Calculated properties

- amorphous InGaZnO4, In atom (neighbours O at 2.12, 2.17, 2.21, 2.32 and 2.35 Å; H at 1.87 Å; nearest metal Zn at 3.04 Å; 1.87 Å from the defect) at an O vacancy holding one H (charge 0; as H on metal; the missing O was bonded to 1 In, 1 Ga and 1 Zn; nearest metals In at 1.9 Å, Zn at 2.0 Å, Ga at 2.3 Å, In at 2.8 Å and In at 3.5 Å): DFT-r2SCAN (remark: not checked against measurements; a learned potential made the glass; it may ionize in a larger cell; this method's Ga and In couplings were 30 to 70% too small in two measured radicals; the isotropic part lacks core polarization; this form is never the stable one in HSE06) isotropic ¹¹⁵In hyperfine coupling 641 MHz, principal ¹¹⁵In hyperfine value (smallest in size) 616 MHz, principal ¹¹⁵In hyperfine value (middle in size) 617 MHz, principal ¹¹⁵In hyperfine value (largest in size) 690 MHz